First-principles data

At the r2SCAN+rVV10 level, Y2O3(110) (Ia-3) on top of PbSe(110) (Fm-3m) shows a work of separation of 0.75 J/m^2, a minimum interfacial distance of 2.26 Å and an interface dipole of -1.14 eV.

According to r2SCAN, Ni3Al on β-Ga2O3(010) has a γ_int of 1.10 J/m^2.

At the r2SCAN+rVV10 level, CaWO4(001) (I41/a) on top of Cs2TeCl6(100) (Fm-3m) shows a work of separation of 0.23 J/m^2, a minimum interfacial distance of 3.02 Å and an interface dipole of 1.06 eV.

According to r2SCAN+rVV10 with HSE06 band edges, a ZnTe(110) (F-43m)/BaAgP(10-12) (P63/mmc) stack has a band offset VBM(ZnTe) − VBM(BaAgP) of -0.40 eV and a band offset CBM(ZnTe) − CBM(BaAgP) of 0.90 eV.

According to r2SCAN+rVV10 with HSE06 band edges, Fm-3m Li2Te(111) on Cmcm La3TaO7(110) has a band offset VBM(Li2Te) − VBM(La3TaO7) of 1.71 eV and a band offset CBM(Li2Te) − CBM(La3TaO7) of -0.30 eV.

At the r2SCAN+rVV10 level, the W2C(111) (ζ-Fe2N type)–Nb(110) interface (remark: this method failed its lab check) shows a work of separation of 4.23 J/m^2, a min(W_sep, 2γ_metal) of 4.23 J/m^2 and a wetting angle θ of 45 degrees.

According to r2SCAN+rVV10 with HSE06 band edges, an AgAlO2(10-10) (P63/mmc)/BaHfN2(001) (P4/nmm) stack has a band offset VBM(AgAlO2) − VBM(BaHfN2) of -2.98 eV and a band offset CBM(AgAlO2) − CBM(BaHfN2) of -2.25 eV.

At the r2SCAN+rVV10 with HSE06 band edges level, an YNbO4(010) (C2/c)/TiS2(0001) (P-3m1) stack shows a band offset VBM(YNbO4) − VBM(TiS2) of -2.31 eV and a band offset CBM(YNbO4) − CBM(TiS2) of 2.26 eV.

According to r2SCAN+rVV10 with HSE06 band edges, P4/mmm TaRu(101) on Pnma BaCO3(100) (remark: this method failed a lab check: a barrier's change between two metals on one substrate) has an electron barrier height of 2.78 eV and a hole barrier height of 3.48 eV.

At the r2SCAN+rVV10 level, the HfO2(110) (polar orthorhombic hafnia structure)–Ag(111) interface shows an equilibrium interfacial distance d_0 of 2.32 Å.

According to r2SCAN+rVV10 with HSE06 band edges, VH2(111) (Fm-3m) deposited on HfO2(001) (P42/nmc) (remark: this method failed a lab check: a barrier's change between two metals on one substrate) has an electron barrier height of 1.81 eV and a hole barrier height of 4.49 eV.

At the r2SCAN+rVV10 level, ScSi(010) (Cmcm) on top of NiS(11-20) (R3m) shows a work of separation of 2.18 J/m^2, a minimum interfacial distance of 2.24 Å and a contact potential difference of -2.97 eV.